Calculated properties

Al in place of one Sc atom 4.9 Å below the Al/Sc-terminated Al3Sc(111) surface by RPBE on rescaled rev-vdW-DF2 geometries (remark: the same calculation in rev-vdW-DF2 missed its lab check on pure metals) -> formation energy of substitutional Al on the Sc site (referenced to the elemental solids) 2.46 eV
amorphous SiO₂ with 4.1 OH/nm², reaction O-H* + HfCl4 → O-HfCl3* + HCl at a full inhibitor layer of butanoic acid (bound by nPrCOOH + OH* → C4H7O2* + H2O; 3.4 per nm²), 1.45 nm² periodic slab model by r²SCAN+rVV10 (remark: not checked against measurements; from a constrained structure, not a true saddle; one patch of a glass that a learned potential made; the slab has a lower form) -> ETS relative to the separated reactants 0.33 eV, activation energy from the adsorbed state 1.98 eV, transition-state destabilization by the inhibitor (positive if raised), inhibited minus uninhibited surface at their respective best sites 1.06 eV
Σ3 (551̄)/(117) asymmetric tilt boundary with a [11̄0] tilt axis in diamond-structured C by r2SCAN (remark: not checked against measurements; may not be converged; the boundary was relaxed in a higher electronic state) -> separation energy 7.98 J/m2
gas-phase dissociative ionization e⁻ + Ru(acac)(CO)2 → Ru(acac)(CO)⁺ + CO + 2 e⁻, acac: acetylacetonato by PBE0-D3(BJ)//ωB97X-D3(BJ) (remark: not checked against measurements) -> thermodynamic threshold (T = 0 K) 9.57 eV
fluorinated m-HfO₂(1̄11) slab with 18.3 F atoms per nm² of surface, C atom (bonded to H, O and 2 C) of intact adsorbed iPrOH, coverage 0.76 × 10¹⁴ cm⁻² by HSE06 ΔSCF on r²SCAN+rVV10 geometries (remark: not checked against measurements; the surface is metastable, as it has a lower form; a bond of the surface opens) -> core-level C 1s binding-energy shift (relative to C bonded to H, O and 2 C in gaseous iPrOH) 0.67 eV
reaction CoCp(CO)2(g) + 2 SiH3N(CH3)2(g) → CoSi2(s) + 2 CH3NCH2(g) + 5/2 C2H2(g) + 2 CO(g) + 4 H2(g) by RPBE//rev-vdW-DF2 (remark: this method missed its lab check, putting depositions too far uphill) -> reaction energy (electronic) 7.45 eV, Gibbs reaction energy at 200 °C, all gases at 1 bar each 1.76 eV, Gibbs reaction energy at 300 °C, all gases at 1 bar each 0.74 eV, Gibbs reaction energy at 400 °C, all gases at 1 bar each -0.28 eV
HCl* → Cl* + H* on Rh(111) by rev-vdW-DF2 (remark: this method missed its lab check; no saddle was found on the path) -> energy of the highest point on the proposed path relative to the adsorbed reactant 0.00 eV, peak energy of the proposed reaction pathway with respect to the gaseous reactant -0.32 eV
polar orthorhombic (Pca21) ZrO2 with K on 6.25% of the cation sites and compensating vacancies on 4.69% of the O sites, stress-free, one quasi-random Zr30K2O61 cell by LDA (remark: not checked against measurements; a more distorted form of the stress-free polar phase is lower) -> Hill bulk modulus, BH 190 GPa, shear modulus (Voigt–Reuss–Hill average) 91 GPa
clean Cu(111), C atom (bonded to 3 H and Si) of intact adsorbed SiH3Me, coverage 1.14 × 10¹⁴ cm⁻² by r²SCAN on r²SCAN+rVV10 geometries -> atoms-in-molecules (AIM) charge on C in the ground state -0.70 e, QTAIM charge of C in the presence of the core hole, including the hole's charge -1.38 e, change in adsorbate Bader electron population from the ground state to the core-hole state (overestimates electron transfer) 0.57
RhAl (space group No. 221), isolated 2.32 nm thick (110) slab, thickness of 11 atomic planes by r2SCAN -> optimized spacing between layers 1 and 2, counted from the top surface 2.110 Å, optimized spacing between layers 2 and 3, counted from the top surface 2.104 Å, optimized spacing between layers 3 and 4, counted from the top surface 2.107 Å
beta-Si₃N₄, zinc-on-silicon substitution by r²SCAN with HSE06 band edges (remark: such peaks were too low in GaN) -> luminescence band maximum for radiative capture of an electron by the defect with charge -1 3.30 eV
non-crystalline In-Ga oxide of metal composition In:Ga = 3:1, O atom (bonded to 4 In; 3.54 Å from the defect) at an O vacancy (charge 0; the missing O was bonded to 4 In; nearest metals In at 1.9 Å, In at 2.1 Å, In at 2.3 Å, In at 3.0 Å and Ga at 3.2 Å) by HSE06 on r²SCAN geometries (remark: such values missed their lab check; a learned potential made the glass; it may ionize in a larger cell) -> ¹⁷O C_Q 1.85 MHz
clean W(110), reaction C2H3O2* + H2O → AcOH + OH* at a full inhibitor layer of acetic acid (bound by AcOH → C2H3O2* + ½ H2; 7.4 per nm²), in-plane cell area 1.48 nm², pressure of the gas 10 Pa by transition-state theory on optB88-vdW//r²SCAN+rVV10 (remark: r2SCAN+rVV10 missed its lab check on layers' densities and losses; a higher saddle may lie on the way; an unconfirmed saddle; an upper limit) -> Arrhenius activation energy for reaction from the adsorbed state (250 °C) 2.33 eV, log k (base 10, k in s⁻¹) for the surface reaction from the adsorbed state at 250 °C -11.1, lg(k_rev/s⁻¹), T = 250 °C 1.7, log10 of the reactive sticking probability at 250 °C -25.9
a 3-layer stack of GaS in AbbA CaaC AccA stacking, sites lettered from the bottom, anions in capitals by optB86b-vdW (remark: not checked against measurements) -> VBM relative to the vacuum level above -5.971 eV, energy of the conduction band bottom with the top-side vacuum level set to zero -4.072 eV
amorphous InGaZnO4 of low density (5.53 g/cm³), O atom (neighbours Ga at 1.92 Å (which has 3 O), Zn at 1.99 Å (4 O), Zn at 2.13 Å (4 O), In at 2.25 Å (4 O); 2.93 Å from the defect) at an O vacancy holding one H (charge 0; as H on metal; the missing O was bonded to 2 In and 1 Ga; nearest metals Ga at 1.7 Å, In at 2.6 Å, Ga at 2.9 Å, Zn at 3.2 Å and Ga at 3.5 Å) by HSE06 on r²SCAN geometries (remark: not checked against measurements; a learned potential made the glass; it may ionize in a larger cell; this form is never the stable one in HSE06) -> ¹⁷O a_iso -120 MHz, smallest-magnitude ¹⁷O A-tensor principal component -108 MHz, intermediate-magnitude ¹⁷O A-tensor principal component -109 MHz, ¹⁷O hyperfine tensor eigenvalue of greatest magnitude -145 MHz
cyclo[CH(O)CH₂CH₂CHCHCH₂CH₂CH]* + O* → cyclo[CCH₂CH₂CH(O)CHCH₂CH₂CH]* + OH* on Ru(0001) by optB88-vdW//rev-vdW-DF2 (remark: the same calculation in rev-vdW-DF2 missed its lab check) -> activation barrier from reactants adsorbed at infinite separation 1.25 eV
gaseous SiH3CHCH2SiH3 by ωB97M-V//ωB97X-D3(BJ) (remark: not checked against measurements) -> adiabatic EA 1.04 eV
the gas-phase reaction BiH2(SH) → BiH2 + SH by CCSD(T)//PBE0-D3(BJ) (remark: not checked against measurements) -> enthalpy of bond dissociation at 298 K 220.7 kJ mol⁻¹
HfSb (space group Cmcm), r2SCAN structure, axes a < b < c by PBEsol -> mean Fermi velocity vF 2.77 ×10⁵ m/s
a-In–Ga–Zn–O with cation ratio In:Ga:Zn = 3:1:2, O atom (bonded to 3 In; 2.75 Å from the defect) at interstitial H (charge -1; as H on metal; nearest metals In at 1.8 Å, Zn at 1.8 Å, In at 2.8 Å, Zn at 2.8 Å and Zn at 3.0 Å) by r2SCAN (remark: such values missed their lab check; a learned potential made the glass; usually not the lowest form at this charge; includes a lasting rearrangement of the glass) -> ¹⁷O C_Q 4.98 MHz, asymmetry ηQ of the quadrupole coupling tensor 0.57
a-In–Ga–Zn–O with cation ratio In:Ga:Zn = 1:1:2, O atom (bonded to 2 Ga and 1 Zn; 3.37 Å from the defect) at interstitial H (charge -1; as a hydroxyl; nearest metals Zn at 2.5 Å, In at 2.6 Å, Zn at 2.6 Å, Zn at 2.9 Å and Zn at 3.0 Å) by r2SCAN (remark: not checked against measurements; a learned potential made the glass; it may ionize in a larger cell; metals trap two of the electrons, and in HSE06 such forms are almost never as stable as charge +1; includes a lasting rearrangement of the glass; without the cell's charged background, about 0.2 eV higher per unit of positive charge; with the core hole its sign may differ) -> O 1s binding energy shift without final-state effects, relative to the O average in the defect-free film 0.15 eV, initial-state O 1s core-level binding energy shift relative to the same atom in the defect-free structure 0.12 eV
polar orthorhombic (Pca21) Hf₀.₅Zr₀.₅O₂ with Bi on 18.8% of the cation sites and compensating vacancies on 4.69% of the O sites, zero stress, single Hf₁₃Zr₁₃Bi₆O₆₁ SQS, homogeneous polarization switching via Pbcm, O ions crossing the cation planes by r2SCAN (remark: not checked against measurements) -> activation barrier for ferroelectric switching 131.9 meV per formula unit, total energy change on polarization reversal with the dopant configuration frozen 13.2 meV per formula unit, Ps along c (ΔP/2) 61.8 μC cm⁻²
wz-GaN:Zn,Ti with 8.33% Zn and 8.33% Ti as percentages of all cation sites, unstressed, disorder represented by a single Ga₄₀Zn₄Ti₄N₄₈ quasirandom cell by HSE06 (remark: the same calculation in r2SCAN+rVV10 missed its lab check) -> high-frequency relative permittivity ε∞ perpendicular to c 5.35, εzz^∞ (z ∥ c) 5.60
Y3Ni6Al2 (space group Im-3m), r2SCAN structure by PBEsol + Boltzmann transport with a constant relaxation time (remark: the same calculation in r2SCAN missed its lab check on Hall coefficients for a constant mean free path; the mean Hall coefficient's sign depends on the scattering that is assumed) -> ordinary RH (295 K, B → 0) -0.726 ×10⁻¹⁰ m³/C